Calculated properties

Al vacancy on Al-terminated L12 Al3Lu(110), without reconstruction, thermodynamically most stable termination / RPBE (remark: the same calculation in r2SCAN missed its lab check on pure metals' adatoms; a lower path may exist; this ideal face wouldn't be stable in equilibrium) / migration barrier (across [001]) 1.43 eV / activation energy of diffusion, formation plus migration (across [001], stoichiometric crystal at 300 °C) 1.59 eV
gas-phase reaction TaEt5 + NH3 → TaEt4(NH2) + C2H6 / PBE0-D3(BJ) (remark: not checked against measurements) / reaction enthalpy at 298 K -110.3 kJ/mol / reaction entropy at 298 K and 1 bar 27 J/(mol K)
isolated Sc⁰–W⁰ atom pair, zero of energy at infinitely separated atoms, lowest electronic state obtained / scalar-relativistic ωB97M-V (remark: not checked against measurements; lacks spin-orbit coupling, which matters here) / interaction energy (1.6 Å apart) 5.052 eV / interaction energy (1.8 Å apart) 0.422 eV / interaction energy (2 Å apart) -0.826 eV
SiH4 on free-standing monolayer MoS2 with 1/16 of the top-layer S atoms removed, molecularly adsorbed at 0.72 per nm² / RPA@PBEsol//r2SCAN+rVV10 (remark: not checked against measurements) / adsorption energy (negative if bound) -0.14 eV
K2SnBi [Pbcm], r2SCAN structure, axes c < a < b / HSE06 + Boltzmann transport with a constant mean free path (remark: the same calculation in r2SCAN missed its lab check; without dispersion, so weakly bound layers or chains may lie too far apart; this method found a gap on its coarse mesh, which may be false; a component's sign depends on the scattering that is assumed; so anisotropic that a polycrystal's value can lie far from the mean; numerically unsure, as it hardly conducts in one direction) / ordinary weak-field Hall coefficient at 295 K (negative if electron-like) (field along a) -59.6 ×10⁻¹⁰ m³/C / ordinary weak-field Hall coefficient at 295 K (negative if electron-like) (field along b) -135 ×10⁻¹⁰ m³/C / ordinary weak-field Hall coefficient at 295 K (negative if electron-like) (field along c) -710 ×10⁻¹⁰ m³/C / ordinary weak-field Hall coefficient at 295 K (negative if electron-like) (averaged over directions) -302 ×10⁻¹⁰ m³/C
monoclinic HfO2, nearest-neighbor C(O)–In(Hf) pair, q = +3, 3-coordinate O site, point group C1 / PBEsol at r2SCAN's lattice (remark: the structure may be metastable in r2SCAN) / mean distance from C to 3 O neighbours (for the defect's C) 1.415 Å
anatase TiO2 with 1 Zn for Ti and 2 Sb for Ti in 8 formula units, lowest arrangement found, stress-free, space group P2 / r2SCAN+rVV10 (remark: not checked against measurements) / effective coordination number of Sb 6 / largest displacement of Sb from its ideal site 0.01 Å / mean bond length of Zn 2.071 Å / shortest bond of Zn 2.031 Å / effective coordination number of Zn 5.7 / largest displacement of Zn from its ideal site 0.00 Å
bare W(110) slab, reaction [C4H7O]* + Mo(CO)6 → [C4H7O]Mo(CO)5* + CO at a full inhibitor layer of butanal (bound by butanal → C4H7O* + ½ H2; 4.0 per nm²), simulation cell cross-section 1.48 nm² / r2SCAN+rVV10 (remark: not checked against measurements; from a constrained structure, not a true saddle) / transition-state energy (relative to the separated reactants) 1.47 eV / activation barrier (from the adsorbed state) 1.87 eV
gaseous HfCpCl3, name: trichloro(cyclopentadienyl)hafnium / ωB97M-V without VV10//ωB97X-D3(BJ) / dipole moment 4.24 D
L21 Cu2ZrAl, after r2SCAN structural relaxation / HSE06 + Boltzmann transport with a constant mean free path (remark: the same calculation in r2SCAN missed its lab check) / ordinary weak-field Hall coefficient at 295 K (negative if electron-like) -1.83 ×10⁻¹⁰ m³/C
a regular O atom near the interface of amorphous SiO2 on amorphous InGaZnO4 (model 2), 4.2 Å into the amorphous InGaZnO4 from interface 1, total charge +1, reaction: O-H → H on another O, sought towards the channel's middle / HISS (remark: one path at one site in one model; an end point may not be fully relaxed; more than one step, with one saddle converged; not checked against measurements) / forward barrier 0.41 eV / reverse barrier 1.18 eV
methylated amorphous SiO2 (a model of SiOCH), with 2.8 Si-CH3 and 1.4 OH per nm², reaction O-H* + Ru(dmbd)(CO)3 → O-Ru(CO)3(dmbd·H)* (Ru(dmbd)(CO)3 = tricarbonyl(2,3-dimethylbutadiene)ruthenium) at a full inhibitor layer of bis(dimethylamino)dimethylsilane (bound by SiMe2(NMe2)2 + H* → SiC4H12N* + C2H7N; 0.7 per nm²), 1.45 nm² cell / r2SCAN+rVV10 (remark: one patch of a glass that a learned potential made; the slab may have a lower form) / reacting H-C distance at the transition state 1.42 Å / reacting Ru-O distance at the transition state 2.25 Å / reacting O-H distance at the transition state 1.24 Å / reacting Ru-C distance at the transition state 2.28 Å
orthorhombic ZrNiSi [Pnma, #62], at the r2SCAN equilibrium geometry, lattice constants ordered b < a < c / LAK / ballistic conductance per area (across the (001) plane) 0.0744 ×10¹⁵ S/m² / ballistic conductance per area (across the (100) plane) 0.0576 ×10¹⁵ S/m² / ballistic conductance per area (across the (010) plane) 0.0868 ×10¹⁵ S/m² / ballistic conductance per area (across the (110) plane) 0.0823 ×10¹⁵ S/m² / ballistic conductance per area (across the (101) plane) 0.0695 ×10¹⁵ S/m² / ballistic conductance per area (across the (011) plane) 0.0854 ×10¹⁵ S/m²
Ti substituting for W at the (114)[1-10] symmetric tilt grain boundary in C11b WSi2, substituting on the most compressed W site, one solute atom per 0.82 nm² / r2SCAN meta-GGA (remark: not checked against measurements) / segregation energy from a substitutional site in bulk WSi2 (negative if bound) -0.15 eV
gas-phase dissociative ionization e⁻ + ZrCpMe2 → ZrCpMe + CH3⁺ + 2 e⁻ / ωB97M-V//ωB97X-D3(BJ) (remark: not checked against measurements) / thermochemical threshold energy at 0 K 12.79 eV
zinc-blende InP, Sb(P) center, using elemental reference phases for the atomic chemical potentials / rev-vdW-DF2 with HSE06 band edges (remark: not checked against measurements) / formation energy with Fermi level in mid gap 0.77 eV / most stable charge with Fermi level in mid gap 0.00 e